DFT results

formula & method & shortest C-Cu distance (adsorbate C, surface Cu) [Å] & shortest N-Cu distance (adsorbate N, surface Cu) [Å] & longest carbon-carbon bond length in the adsorbate [Å] & internal C-N bond length of the adsorbate [Å] \\
\hline
CH3C(CH)(CH3)NH2 adsorbed on Cu(111) & rev-vdW-DF2 & 1.99 & 2.08 & 1.54 & 1.51 \\